DFT results

An O atom (bonded to 2 In and 1 Ga; to 2 In, 1 Ga and 1 Zn without the defect; 3.49 Å from the defect) at interstitial H (charge -1; as a hydroxyl; nearest metals Ga at 2.6 Å, Ga at 2.6 Å, Zn at 3.1 Å, Zn at 3.1 Å and Zn at 3.2 Å) in amorphous InGaZnO4 (cooled at 3 K/ps) was studied in LAK on r2SCAN geometries (remark: such values missed their lab check; a learned potential made the glass; metals trap two of the electrons, and in HSE06 such forms are almost never as stable as charge +1; includes a lasting rearrangement of the glass), where its ¹⁷O quadrupolar coupling constant C_Q equals 2.30 MHz.
An O atom (bonded to 3 In and 2 Zn; 3.25 Å from the defect) at an O vacancy (charge 0; the missing O was bonded to 4 In; nearest metals In at 1.7 Å, In at 2.2 Å, In at 2.3 Å, In at 2.6 Å and Zn at 3.1 Å) in a-InZnO (In:Zn = 1:1) was studied in LAK on r2SCAN geometries (remark: such values missed their lab check; a learned potential made the glass; includes a lasting rearrangement of the glass; the sign means little, as η is near 1), where its ¹⁷O quadrupolar coupling constant C_Q equals 1.06 MHz.